Computed values

A zinc-on-molybdenum substitution (Zn_Mo) in alpha-MoB₂ (space group P6/mmm) (substitution level 1/8) was studied in HSE06 hybrid DFT, where its substitution energy E_sub equals 1.40 eV.
A sulfur-on-selenium substitution (S_Se) (site 3 of 6) in monoclinic Hf2 Se3 (space group Cc) (substitution level 1/24) was studied in optB88-vdW (remark: doubtful: it includes the strain energy of another functional's geometry), where its substitution energy E_sub equals -0.85 eV.